DFT results

Formula	Space group	Theory	Remark	Energy relative to the composition-weighted average of LaY5N6 and LaLu5N6 in their C2/m forms [meV/atom]
monoclinic LaYLu4N6 (lanthanum yttrium lutetium nitride)	No. 5	PET-MAD-S 1.6 (machine-learned potential)	doubtful: the cell and its end members may not have kept one structure	5.359
monoclinic LaY2Lu3N6 (lanthanum yttrium lutetium nitride)	No. 12	r2SCAN meta-GGA	doubtful: the cell and its end members may not have kept one structure	8.437